Calculated properties

1. silver copper indium sulfide (AgCuIn2S4) (I-4), V_Ag⁰ center, 32-atom cell, μ_i = μ_i(pure element): PBE+D3(BJ) (remark: doubtful: it includes the strain energy of another functional's geometry) formation energy 0.86 eV
2. alpha-cristobalite silica (P4_12_12), H_i⁰ center, Si-rich limit, 24-atom supercell: SevenNet-l3i5 (machine-learned potential) formation energy 2.52 eV